DFT results

## Sc<sub>8</sub>IrIn<sub>2</sub> (#71), Ir-193 Mossbauer data
r2SCAN meta-GGA results
δ<sub>IS</sub> (Ir, rel. to Ir metal): 2.30 mm/s

## Ca<sub>8</sub>IrIn<sub>2</sub> (#12)
r2SCAN meta-GGA results
Drude plasma energy ħΩ_p: 2.00 eV
root-mean-square Fermi velocity: 2.33 ×10⁵ m/s
ρλ: 31.2 ×10⁻¹⁶ Ω m²
lowest plasma frequency ω<sub>p</sub>: 1.75 eV
ω<sub>p</sub>,max: 2.13 eV
product of bulk resistivity and mean free path (ρ<sub>0λ</sub>) along the optimal axis: 27.8 ×10⁻¹⁶ Ω m²

## KAg<sub>2</sub>Sb<sub>2</sub> (#12)
r²SCAN+rVV10 results
ε<sub>1</sub> at 633 nm: 7.8
Im(ε) at 633 nm: 14

## Ba<sub>3</sub>In<sub>7</sub>Sn<sub>4</sub> (#12)
r2SCAN meta-GGA results
nearest-neighbour bond length d(In–Sn): 2.99 Å
nearest-neighbour bond length d(Ba–In): 3.60 Å
nearest-neighbour bond length d(Ba–Sn): 3.67 Å